At the r²SCAN+D3(BJ) level, a sheet of ordered In0.75Ga0.25Te0.125Se0.875 (remark: doubtful) shows an ionization potential of 6.04 eV.

At the DFT-HSE06 level, Sb_Te in tetragonal CuHg2GaTe4 (I-42m) (1 in 16) shows a calculated largest energy gap near the Fermi level of 0.393 eV and a calculated HOMO-LUMO energy gap ΔE_HL of 0.000 eV.

At the DFT-PBEsol level, the (001) surface of VSiO3 (C2/c) (9.9 Å film) (remark: not the ground state) shows a largest on-site spin moment of 2.064 Bohr magnetons.

According to PET-OMAD-S (machine-learned potential), Hf substituting for Sr in SrCoGa5 (P4/mmm) (1 in 4) has a ΔE_sub of -0.85 eV.